Calculated properties

formula, symmetry, method, result
PaCr2Li2O7, Cm, r²SCAN+U, hole effective density of states (Nv) at room temperature 9.8e+19 cm^-3; separation of the two highest valence bands in the VBM spin channel 0.66 eV; absolute VBM↑–VBM↓ separation 1.69 eV
TaURbO6, Imma, HSE, calculated smallest direct gap 3.59 eV; calculated band gap including spin-orbit coupling 3.18 eV; calculated smallest direct gap including spin–orbit coupling (SOC) 3.21 eV